Computed values

- (11$\bar{2}$0)-oriented rhombohedral Zn$_4$CdSe$_2$Te$_3$ surface (R3m), 8.4 Å thick: GGA-PBEsol electron affinity 3.72 eV
- (10$\bar{1}$0)-oriented hexagonal TiAlSiN surface (P6$_3$mc), 4.9 Å thick: DFT-LDA (remark: doubtful: a label or description may not fit the structure that was computed) electron affinity 3.79 eV
- (0 1 0)-oriented orthorhombic titanium platinum nickel silicide Ti$_3$Pt$_2$NiSi$_3$ surface (Imm2), 12.2 Å thick: HSE electron affinity 3.94 eV
- (0 1 0)-oriented monoclinic Bi$_2$ScS$_4$Cl surface (C2/m), 7.8 Å thick: HISS electron affinity 4.28 eV
- (1 0 0)-oriented orthorhombic ordered GaP$_{0.2}$Sb$_{0.8}$ surface (Imm2), 4.2 Å thick: sX-LDA electron affinity 4.01 eV
- WSTe, sheet: r²SCAN electron affinity 3.83 eV
- rhombohedral gallium telluride (R$\bar{3}$m), sheet, number of layers: 1: r²SCAN+D3(BJ) electron affinity 3.68 eV
- (1 1 0)-oriented orthorhombic HgAg$_2$GeSe$_2$Te$_2$ surface (Fmm2), 9.2 Å thick: DFT-LDA electron affinity 4.53 eV
- (0 1 0)-oriented monoclinic RbCl$_2$F surface (Cm), 6.9 Å thick: GGA-PBEsol electron affinity 3.54 eV
- (0 1 0)-oriented monoclinic AlIn$_3$N$_2$As$_2$ surface (Cm), 5.5 Å thick: r²SCAN electron affinity 4.32 eV
- (1 0 0)-oriented orthorhombic barium calcium cadmium antimonide BaCaCdSb$_2$ surface (Cmc2$_1$), 7.1 Å thick: r²SCAN electron affinity 3.15 eV
- MgSnPAs (Cc), (010) surface, 8.5 Å film: optPBE-vdW electron affinity 4.44 eV